First-principles data

GAM predicts that a (100)-oriented slab of InSnBi (thickness of about 9 Å, with substitution of the outermost In by Hg) has a D(E) averaged from about 0.2 eV below to about 0.2 eV above EF of 0.456 states/eV per atom. HSE06 hybrid DFT predicts that a neutral Mg vacancy defect in CaMg4Sn3 [P4/mmm, no. 123] (relative to the pure elements, supercell of 32 atoms) (remark: doubtful: it includes the strain energy of another functional's geometry) has an energy of formation of 0.83 eV.